Calculated properties

Calculations on ScPtAs (space group P6̄2m) with r2SCAN meta-GGA yield a volume of 17.2 Å³ per atom.
With r²SCAN+rVV10, we obtain for rubidium calcium bromide (RbCaBr₃) (space group Pnma) a volume of 34.1 Å³ per atom.
Calculations on Ca₂ScMoO₆ (space group C2/m) with r²SCAN+U yield a volume of 12.2 Å³ per atom.
With r²SCAN+rVV10, we obtain for BaCaZnTe3 (space group Cmcm) a volume of 32.8 Å³ per atom.
With r2SCAN meta-GGA, we obtain for Cu2Au3Zn2 (space group C2/m) a volume of 15.2 Å³ per atom.
With r²SCAN+rVV10, we obtain for CsRb₂InSb₂ (space group Ibam) a volume of 44.3 Å³ per atom.
With r2SCAN meta-GGA, we obtain for BaRh₄Sn₆ (space group I4̄2m) a volume of 22.1 Å³ per atom.
Calculations on La₂RuRh₃Ge₄ (space group P4̄m2) with r2SCAN meta-GGA yield a volume of 18.7 Å³ per atom.